DFT results

Formula	System	Method	Highest Hirshfeld spin population on one ethyl ligand	Hirshfeld ρs(OH ligand)
gaseous ScEt2(OH)⁺	doublet, cation of: diethyl(hydroxo)scandium	ωB97X-D3(BJ)	0.86	0.01